DFT results

| formula | space group | system | functional | remark | result |
|---|---|---|---|---|---|
| NaAlSi | P4/nmm | +1% biaxial strain in the (001) plane | GGA-PBEsol | doubtful | ρλ along the c-axis 542.0 10⁻¹⁶ Ω m² |
| BaAg2As2 | I4/mmm | on the lattice of BaPd2As2 | GGA-PBEsol | - | ρλ along the c-axis 18.07 10⁻¹⁶ Ω m² |
| VZr₂CN₂ | P-3m1 | - | r2SCAN meta-GGA | doubtful | ρλ along the c-axis 20.66 10⁻¹⁶ Ω m² |
| β-lithium aluminide | - | (001) biaxial strain, ε∥ = +2%, ε⊥ = 0 | r2SCAN meta-GGA | - | ρλ along the c-axis 55.73 10⁻¹⁶ Ω m²; strain energy 4.295 meV per atom; average of the two in-plane principal stresses (tension taken as positive) 2.054 GPa |
| Ni₂YSi₂ | I4/mmm | - | r2SCAN meta-GGA | - | ρλ along the c-axis 8.422 10⁻¹⁶ Ω m² |
| tantalum monophosphide | P-6m2 | - | r2SCAN meta-GGA | - | ρλ along the c-axis 37.19 10⁻¹⁶ Ω m² |
| PdNiSi4 | P4/mmm | - | GGA-PBEsol | - | ρλ along the c-axis 10.84 10⁻¹⁶ Ω m² |
| hexagonal close-packed zinc metal | - | (0001) biaxial strain, ε∥ = +2.4%, ε⊥ = 0 | PBEsol+D3(BJ) | - | ρλ along the c-axis 6.377 10⁻¹⁶ Ω m²; strain energy 10.85 meV per atom; average of the two in-plane principal stresses (tension taken as positive) 5.458 GPa |
| rutile-type rhodium(IV) oxide | - | pressure: 3 GPa | r2SCAN meta-GGA | - | ρλ along the c-axis 12.22 10⁻¹⁶ Ω m² |
| GaCuTi₂ | P4/mmm | cell parameters taken from Ti₂CuAl | GGA-PBEsol | - | ρλ along the c-axis 17.64 10⁻¹⁶ Ω m² |
| ordered Hf₀.₅Ti₀.₅N | P4/mmm | periodic 1/1 multilayer | GGA-PBEsol | - | ρλ along the c-axis 6.114 10⁻¹⁶ Ω m² |
| beta-SrSi2 | I41/amd | - | GGA-PBEsol | - | ρλ along the c-axis 35.47 10⁻¹⁶ Ω m² |
| L11 CuPt | - | - | GGA-PBEsol | - | ρλ along the c-axis 14.41 10⁻¹⁶ Ω m² |
| Nb2ZrC3 | P-3m1 | - | GGA-PBEsol | - | ρλ along the c-axis 11.25 10⁻¹⁶ Ω m² |
| hexagonal tungsten monocarbide | P-6m2 | - | GGA-PBE | - | ρλ along the c-axis 30.08 10⁻¹⁶ Ω m² |
| barium silicide | P-3m1 | cell parameters taken from CaSi₂ | GGA-PBEsol | - | ρλ along the c-axis 23.60 10⁻¹⁶ Ω m² |
| AgGa | P-6m2 | - | GGA-PBEsol | - | ρλ along the c-axis 10.22 10⁻¹⁶ Ω m² |
| In3N2As | P3m1 | - | r2SCAN+rVV10 | - | ρλ along the c-axis 137.1 10⁻¹⁶ Ω m² |
| B2 CuPd | - | (001) in-plane biaxial strain of -1.2% | GGA-PBEsol | - | ρλ along the c-axis 8.378 10⁻¹⁶ Ω m²; strain energy 1.075 meV per atom; average of the two in-plane principal stresses (tension taken as positive) -0.938 GPa |
| PdIn | Pm-3m | - | GGA-PBEsol | - | ρλ along the c-axis 8.859 10⁻¹⁶ Ω m² |
| TiWAl2 | P4/mmm | - | GGA-PBEsol | - | ρλ along the c-axis 9.834 10⁻¹⁶ Ω m² |
| rock-salt scandium monoarsenide | - | (001) in-plane biaxial strain of -1.2% | r2SCAN meta-GGA | - | ρλ along the c-axis 52.06 10⁻¹⁶ Ω m²; strain energy 4.302 meV per atom; average of the two in-plane principal stresses (tension taken as positive) -2.918 GPa |
| Nb2C | P-3m1 | - | r2SCAN meta-GGA | - | ρλ along the c-axis 22.96 10⁻¹⁶ Ω m² |
| TiCuAl2 | P3m1 | - | GGA-PBEsol | - | ρλ along the c-axis 17.08 10⁻¹⁶ Ω m² |